1. tetragonal Cd2ZnBeSe4 (I-4): r2SCAN meta-GGA net magnetization 0.00 Bohr magnetons per atom